DFT results

a-InGaZnO4 cooled at a rate of 3 × 10¹² K/s, O atom (bonded to 1 In and 3 Zn; 3.44 Å from the defect) at interstitial H (charge -1; as a hydroxyl; nearest metals Ga at 2.4 Å, In at 2.4 Å, Zn at 2.4 Å, In at 2.7 Å and Ga at 3.4 Å) by DFT-r2SCAN (remark: not checked against measurements; a learned potential made the glass; metals trap two of the electrons, and in HSE06 such forms are almost never as stable as charge +1; includes a lasting rearrangement of the glass; without the cell's charged background, about 0.2 eV higher per unit of positive charge; with the core hole its sign may differ) => initial-state ΔBE(O 1s) vs. the O mean in the defect-free film 0.24 eV, initial-state O 1s core-level binding energy shift relative to the same atom in the defect-free structure -0.02 eV